DFT results

MgSiO3 (P21/c), +2% biaxial strain in the (100) plane | DFT-HSE06 (remark: doubtful: the cell isn't fully relaxed) | calculated min. direct gap: 6.642 eV | strain energy: 3.930 meV per atom | half-trace of the in-plane stress tensor (compression negative): 2.908 GPa; vs expt.: unstrained MgSiO3 (enstatite, Pbca): band gap 8.8 eV (300 K, normal-incidence specular reflectance)